Q: What does r2SCAN give for an O atom (bonded to 3 In and 1 Zn; 3.64 Å from the defect) at interstitial H (charge -1; as a hydroxyl; nearest metals Ga at 2.3 Å, Ga at 2.4 Å, Zn at 2.4 Å, In at 2.6 Å and Zn at 2.7 Å) in amorphous InGaZnO4 (remark: such values missed their lab check; a learned potential made the glass; it may ionize in a larger cell; metals trap two of the electrons, and in HSE06 such forms are almost never as stable as charge +1; includes a lasting rearrangement of the glass; the sign means little, as η is near 1)?
A: The ¹⁷O NMR quadrupolar coupling parameter C_Q is -2.67 MHz and the quadrupolar asymmetry parameter η$_Q$ is 0.94.

Task: estimate the r2SCAN with semicore states result for an O atom (bonded to 1 In, 2 Ga and 1 Zn at 1.92 to 2.17 Å) in amorphous In-Ga-Zn oxide (In:Ga:Zn = 1:3:2) (defect-free, quenched sample 4) (remark: such values missed their lab check; a learned potential made the glass).
Answer: ¹⁷O NMR quadrupolar coupling parameter C_Q -3.92 MHz